Calculations on lanthanum-doped tetragonal ZrO2 (space group P42/nmc) with La on 6.25% of its cation sites and compensating vacancies on 1.56% of its O sites (in-plane cell vectors of the polar phase's (111) plane scaled by 0% biaxial strain, own orientation of lowest energy, one special quasi-random Zr30La2O63 cell) with r2SCAN+rVV10 (remark: this method missed its lab check) yield a direction-averaged clamped-strain static permittivity of 48.8, a static ε^S33 in the film frame, fourfold axis at ~55° to the film normal of 49.0, a lowest eigenvalue of the clamped static dielectric tensor of 21.0, an intermediate principal low-frequency dielectric constant at constant strain, ionic plus electronic of 59.3 and a maximum principal value of the clamped static dielectric tensor (constant strain) of 66.1.

With rev-vdW-DF2, we obtain for the reaction Ti(N(CH3)2)4* → Ti(N(CH3)2)3* + N(CH3)2* on Si-terminated C54-TiSi2(111) precovered with 17.6 Ti per nm² (slab cell with a surface area of 1.82 nm²) (remark: the barrier may be too high, as the path starts above the reactants' lowest state; the program warned about an electronic state) a breaking Ti-N bond distance at the TS of 2.59 angstrom, a transition-state imaginary-mode wavenumber with immobile slab atoms, sign dropped of 21 cm⁻¹, a Q_ads^TS (Bader, net) of -1.38 e and a ΔZPE‡ (forward) of -0.04 eV.

With HSE06 ΔSCF on r2SCAN geometries, we obtain for a Zn atom (neighbours O at 1.93, 1.98 and 2.02 Å; H at 1.66 Å; nearest metal Ga at 2.89 Å; 1.66 Å from the defect) at interstitial H (charge -1; as H on metal; nearest metals Zn at 1.7 Å, Zn at 1.7 Å, Ga at 2.2 Å, In at 2.8 Å and In at 3.0 Å) in non-crystalline InGaZnO4 (remark: not checked against measurements; a learned potential made the glass; usually not the lowest form at this charge; without the cell's charged background, about 0.2 eV higher per unit of positive charge) a ΔBE(Zn 2p) relative to the Zn mean in the defect-free film of 0.13 eV.

With scalar-relativistic r2SCAN, we obtain for an isolated neutral He–S atom pair (lowest electronic state identified) an energy of the highest occupied orbital at an internuclear distance of 0.6 Å of -7.71 eV, an energy of the highest occupied orbital at an internuclear distance of 0.7 Å of -7.57 eV, an energy of the highest occupied orbital at an internuclear distance of 0.8 Å of -7.43 eV, an energy of the highest occupied orbital at an internuclear distance of 0.9 Å of -7.28 eV, an energy of the highest occupied orbital at an internuclear distance of 1 Å of -7.13 eV and an energy of the highest occupied orbital at an internuclear distance of 1.1 Å of -7.00 eV.

Calculations on the reaction AlH2(Cp)* → AlH2* + (Cp)* on Al/Sc-terminated Al3Sc(111) with harmonic transition-state theory on optB88-vdW//rev-vdW-DF2 (remark: the same calculation in rev-vdW-DF2 missed its lab check on barriers) yield a log10 kf(200 °C) in s⁻¹ of 11.3, a log10 kf(300 °C) in s⁻¹ of 11.6, a log10 kf(400 °C) in s⁻¹ of 11.8, a lg(k_rev/s⁻¹) at 300 °C, site-normalised, unit coverages of 3.6 and a base-10 logarithm of the reactive sticking coefficient at 300 °C of 0.0.

With PBEsol, we obtain for interstitial Co in C in Fd-3m (charge -1) (remark: from a small supercell, whose images affect the defect strongly) a Co–C distance to the 3 nearest C neighbors of 1.73 angstrom, a harmonic cobalt–carbon stretch constant for the 3 closest carbon atoms of 26.7 eV/Å², a distance from Co to each of its 4th through 6th closest C neighbors of 1.79 angstrom, a k_stretch(Co–C) for the 4th–6th nearest C of 20.1 eV/Å², a separation between cobalt and its 7th closest neighboring carbon atom of 1.94 angstrom and a Co–C stretching force constant for the 7th nearest C atom of 13.4 eV/Å².

Calculations on the band of the antisymmetric Si-O stretch of O bonded to two Si (the higher in wavenumber of 2 such; one mode per cell) at the reacting site after the step O-H* + O-SiH3* → (O)2SiH2* + H2 (earlier: SiH3(NiPr2) binds at O-H and loses NiPr2 as HNiPr2) on amorphous SiO2 with 4.1 OH per nm² (1.5 nm² cell) with PBEsol (remark: such values missed their lab check in r2SCAN+rVV10; one small patch, and a learned potential made the glass; the product may have lower forms) yield a harmonic frequency of 1057 cm⁻¹.

Calculations on a Te substitutional (Te_Si) in diamond cubic elemental silicon (charge +1, spin 1/2, about Td symmetry, nucleus: Si with 4 Si at 2.36 Å, 4.49 Å from the atom with the most spin, mean of 6 alike) with HSE06 (remark: probably depends on the cell's size; sensitive to the k-mesh; the isotropic part lacks core polarization) yield an A_iso(²⁹Si) of -13.9 MHz and an anisotropic ²⁹Si hyperfine constant b (A∥ = a + 2b) of 0.10 MHz.

Calculations on an isolated neutral S–Re atom pair (lowest-lying state found, taken as positive with the positive pole at Re) with scalar-relativistic r2SCAN yield a net electric dipole at a pair distance of 0.6 Å of -0.47 D, a net electric dipole at a pair distance of 0.7 Å of 0.21 D, a net electric dipole at a pair distance of 0.8 Å of 1.10 D, a net electric dipole at a pair distance of 0.9 Å of 1.34 D, a net electric dipole at a pair distance of 1 Å of 1.70 D and a net electric dipole at a pair distance of 1.1 Å of -1.71 D.

Calculations on polar orthorhombic (Pca21) Hf0.5Zr0.5O2 with Mg on 3.12% of the cation sites and compensating vacancies on 1.56% of the O sites ((111) film at +2% biaxial strain, one quasi-random Zr16Hf15MgO63 cell, uniform polarization reversal through the tetragonal structure) with HSE06 on r2SCAN+rVV10 geometries (remark: not checked against measurements) yield a ferroelectric switching barrier of 34.3 meV per formula unit.

With scalar-relativistic MP2, we obtain for an isolated pair of neutral Be atoms (lowest electronic state found, relative to the separate atoms) (remark: not checked against measurements) a pair potential V(r) at r = 1.2 Å of 6.584 eV, a pair potential V(r) at r = 1.3 Å of 4.798 eV, a pair potential V(r) at r = 1.4 Å of 3.565 eV, a pair potential V(r) at r = 1.5 Å of 2.673 eV, a pair potential V(r) at r = 1.6 Å of 1.868 eV and a pair potential V(r) at r = 1.8 Å of 0.721 eV.

Calculations on P on N's site next to interstitial F in wurtzite GaN in P63mc (charge 0, spin 1/2, about Cs symmetry, nucleus: Ga with 3 N at 1.92 to 1.95 Å, 1 F at 2.11 Å and 1 P at 2.35 Å, 2.35 Å from the atom with the most spin) with HSE06 (remark: this charge is never the stable one; the isotropic part lacks core polarization) yield a Fermi contact term for ⁶⁹Ga of 20.7 MHz and an anisotropic part (A∥ − a_iso)/2 of the ⁶⁹Ga hyperfine interaction of 21.5 MHz.